r2SCAN+rVV10 predicts that amine-functionalized monoclinic HfO₂(001) with 3.8 NH₂/nm² and 3.8 OH/nm², both in bridging sites, after HCl adsorption at 7.6 molecules/nm² (1.05 nm² surface cell) (remark: a rebuilt layer, which a real surface needn't reach; the starting surface has a lower form) has an initial-state mean Bader charge of the surface nitrogen atoms that go on to bond 1 added H of -1.33 e, a mean atoms-in-molecules (AIM) Bader charge after the modification for surface N having 1 added H in its coordination shell of -1.24 e, an initial mean bond distance to back-bonded Hf neighbors, intact bonds, for surface N that takes up 1 added H of 2.200 angstrom and a d_bb(N–Hf), mean over intact back bonds, after modification, surface N bonded to 1 added H of 2.341 angstrom. r2SCAN+rVV10 predicts that hydroxylated low-cristobalite SiO₂(101) with 4.9 non-geminal silanols per nm², after 4.9 HF per nm² have adsorbed (1.63 nm² surface cell) has a mean Bader charge of lifted surface O bonded to 1 H from the added atoms, before modification of -1.45 e and a ⟨q_Bader⟩ after modification, lifted surface O bonded to 1 added H of -1.22 e. r2SCAN+rVV10 predicts that H-terminated Si(111) (one H per top Si atom) with 0.9 H per nm² replaced by Cl (1.15 nm² surface cell) has an initial-state mean Bader charge of the surface silicon atoms that go on to bond 1 added Cl of 0.67 e, a mean atoms-in-molecules (AIM) Bader charge after the modification for surface Si having 1 added Cl in its coordination shell of 0.56 e, a d_bb(Si–Si), mean over intact back bonds, before modification, surface Si bonded to 1 added Cl of 2.346 angstrom and an average length of the unbroken Si–Si back bonds after surface modification, for surface Si atoms with 1 added Cl attached of 2.345 angstrom. r2SCAN+rVV10 predicts that initially unpassivated AlN(101̄0) with hydrogen adsorbed to an areal density of 19.4 atoms/nm² (0.93 nm² surface cell) (remark: a rebuilt layer, which a real surface needn't reach) has an initial-state mean Bader charge of the surface nitrogen atoms that go on to bond 1 added H of -2.45 e, a mean atoms-in-molecules (AIM) Bader charge after the modification for surface N having 1 added H in its coordination shell of -2.08 e, an initial mean bond distance to back-bonded Al neighbors, intact bonds, for surface N that takes up 1 added H of 1.829 angstrom and a d_bb(N–Al), mean over intact back bonds, after modification, surface N bonded to 1 added H of 1.885 angstrom. r2SCAN+rVV10 gives Cu(111) + 13.7 Br/nm² (adsorbed on the bare surface) (0.66 nm² surface cell) (remark: a rebuilt layer, which a real surface needn't reach) a mean Bader charge of lifted surface Cu bonded to 3 Br from the added atoms, before modification of -0.03 e, a ⟨q_Bader⟩ after modification, lifted surface Cu bonded to 3 added Br of 0.65 e, a mean Cu–Cu back-bond length before modification (intact bonds, lifted surface Cu bonded to 3 added Br) of 2.518 angstrom and an average length of the intact Cu–Cu back bonds after surface modification, for a lifted surface Cu bonded to 3 added Br of 2.440 angstrom. r2SCAN+rVV10 predicts that the initially bare (110) surface of rutile TiO₂ after exchanging 3.5 oxygen atoms per square nanometer for 2 fluorine atoms apiece (1.15 nm² surface cell) (remark: sensitive to the slab's thickness) has an initial-state mean Bader charge of the surface titanium atoms that go on to bond 1 added F of 2.33 e, a mean atoms-in-molecules (AIM) Bader charge after the modification for surface Ti having 1 added F in its coordination shell of 2.39 e, an initial mean bond distance to back-bonded O neighbors, intact bonds, for surface Ti that takes up 1 added F of 1.961 angstrom and a d_bb(Ti–O), mean over intact back bonds, after modification, surface Ti bonded to 1 added F of 1.984 angstrom. r2SCAN+rVV10 gives fluorinated α-Al₂O₃(0001) [15.3 bridging F nm⁻², 4.4 O nm⁻² → 2 F each] (1.37 nm² surface cell) (remark: a rebuilt layer, which a real surface needn't reach) an initial-state mean Bader charge of the surface aluminum atoms that go on to bond 1 added F of 2.60 e, a mean atoms-in-molecules (AIM) Bader charge after the modification for surface Al having 1 added F in its coordination shell of 2.61 e, a mean bond distance ⟨r⟩ before surface treatment for the surviving backbonds to F and O of a surface Al atom to which the treatment attaches 1 new F of 1.911 angstrom and a modified-surface average length of uncleaved back bonds to fluorine and oxygen, for surface aluminum bound to 1 of the introduced fluorine atoms of 1.890 angstrom. r2SCAN+rVV10 predicts that Ag(111) + 6.9 I/nm² (adsorbed on the bare surface) (0.86 nm² surface cell) (remark: a rebuilt layer, which a real surface needn't reach) has an initial-state mean Bader charge of the surface silver atoms that go on to bond 2 added I of -0.02 e, a mean atoms-in-molecules (AIM) Bader charge after the modification for surface Ag having 2 added I in its coordination shell of 0.13 e, a d_bb(Ag–Ag), mean over intact back bonds, before modification, surface Ag bonded to 2 added I of 2.881 angstrom and an average length of the unbroken Ag–Ag back bonds after surface modification, for surface Ag atoms with 2 added I attached of 2.885 angstrom. r2SCAN+rVV10 gives a rearranged form of bare β-Ga2O3(010), after replacing 5.1 O per nm² by S (1.37 nm² surface cell) an initial-state mean Bader charge of the surface gallium atoms that go on to bond 2 added S of 1.92 e, a mean atoms-in-molecules (AIM) Bader charge after the modification for surface Ga having 2 added S in its coordination shell of 1.62 e, an initial mean bond distance to back-bonded O neighbors, intact bonds, for surface Ga that takes up 2 added S of 1.963 angstrom and a d_bb(Ga–O), mean over intact back bonds, after modification, surface Ga bonded to 2 added S of 1.961 angstrom. r2SCAN+rVV10 predicts that Ru(0001) + 5.3 S/nm² (adsorbed on the bare surface) (0.76 nm² surface cell) has an initial-state mean Bader charge of the surface ruthenium atoms that go on to bond 1 added S of -0.06 e, a mean atoms-in-molecules (AIM) Bader charge after the modification for surface Ru having 1 added S in its coordination shell of 0.13 e, a d_bb(Ru–Ru), mean over intact back bonds, before modification, surface Ru bonded to 1 added S of 2.656 angstrom and an average length of the unbroken Ru–Ru back bonds after surface modification, for surface Ru atoms with 1 added S attached of 2.667 angstrom. r2SCAN+rVV10 predicts that Si₀.₅Ge₀.₅(100)-(2×1) precovered with 1 ML Cl (one per dimer atom), after adsorptive uptake of 19.6 O/nm² (1.23 nm² surface cell) (remark: a rebuilt layer, which a real surface needn't reach; one random arrangement of the alloy) has a mean Bader charge of lifted surface Ge bonded to 1 O from the added atoms, before modification of 0.04 e and a ⟨q_Bader⟩ after modification, lifted surface Ge bonded to 1 added O of 1.20 e. r2SCAN+rVV10 gives hydroxylated bixbyite In₂O₃(111), with 3.4 bridging OH per nm², after replacing 3.4 OH per nm² by F (1.78 nm² surface cell) an initial-state mean Bader charge of the surface indium atoms that go on to bond 1 added F of 1.95 e, a mean atoms-in-molecules (AIM) Bader charge after the modification for surface In having 1 added F in its coordination shell of 1.97 e, an initial mean bond distance to back-bonded O neighbors, intact bonds, for surface In that takes up 1 added F of 2.200 angstrom and a d_bb(In–O), mean over intact back bonds, after modification, surface In bonded to 1 added F of 2.191 angstrom. r2SCAN+rVV10 gives initially unpassivated InP(110) with fluorine adsorbed to an areal density of 2.7 atoms/nm² (1.47 nm² surface cell) (remark: a rebuilt layer, which a real surface needn't reach) an initial-state mean Bader charge of the surface indium atoms that go on to bond 1 added F of 0.93 e, a mean atoms-in-molecules (AIM) Bader charge after the modification for surface In having 1 added F in its coordination shell of 1.17 e, an initial mean bond distance to back-bonded P neighbors, intact bonds, for surface In that takes up 1 added F of 2.563 angstrom and a d_bb(In–P), mean over intact back bonds, after modification, surface In bonded to 1 added F of 2.517 angstrom. r2SCAN+rVV10 predicts that Al(111) + 14.5 Br/nm² (adsorbed on the bare surface) (0.83 nm² surface cell) (remark: a rebuilt layer, which a real surface needn't reach) has an initial-state mean Bader charge of the surface aluminum atoms that go on to bond 1 added Br of 0.01 e, a mean atoms-in-molecules (AIM) Bader charge after the modification for surface Al having 1 added Br in its coordination shell of 0.34 e, a d_bb(Al–Al), mean over intact back bonds, before modification, surface Al bonded to 1 added Br of 2.836 angstrom and an average length of the unbroken Al–Al back bonds after surface modification, for surface Al atoms with 1 added Br attached of 2.853 angstrom. r2SCAN+rVV10 predicts that TiN(100), starting from the clean surface, with 5.6 N per nm² each exchanged for 2 O (0.71 nm² surface cell) (remark: a rebuilt layer, which a real surface needn't reach) has an initial-state mean Bader charge of the surface titanium atoms that go on to bond 1 added O of 1.79 e, a mean atoms-in-molecules (AIM) Bader charge after the modification for surface Ti having 1 added O in its coordination shell of 1.89 e, an initial mean bond distance to back-bonded N neighbors, intact bonds, for surface Ti that takes up 1 added O of 2.107 angstrom and a d_bb(Ti–N), mean over intact back bonds, after modification, surface Ti bonded to 1 added O of 2.120 angstrom. r2SCAN+rVV10 gives initially bare bixbyite Y2O3(111), after adsorbing 3.1 HCl per nm² (1.94 nm² cell) (remark: a rebuilt layer, which a real surface needn't reach) an initial-state mean Bader charge of the surface yttrium atoms that go on to bond 1 added Cl of 2.19 e, a mean atoms-in-molecules (AIM) Bader charge after the modification for surface Y having 1 added Cl in its coordination shell of 2.22 e, an initial mean bond distance to back-bonded O neighbors, intact bonds, for surface Y that takes up 1 added Cl of 2.259 angstrom and a d_bb(Y–O), mean over intact back bonds, after modification, surface Y bonded to 1 added Cl of 2.307 angstrom.